First-principles data

Task: estimate the r2SCAN meta-GGA result for KLiZnS2 (I-4m2, tetragonal).
Answer: optical dielectric constant calculated with r2SCAN 4.13